{"formula": "Au3Sb2", "sg": "R-3m", "case": "(11-20) surface, 5.9 Å film", "xc": "DFT (r2SCAN)", "surface energy [J/m²]": 0.7}
{"formula": "Fe2Co3", "sg": "R-3m", "case": "(10-11) surface plane, slab thickness = 8.5 Å", "xc": "DFT (LDA)", "remark": "not the ground state; doubtful: it includes the strain energy of another functional's geometry", "surface energy [J/m²]": 3.6}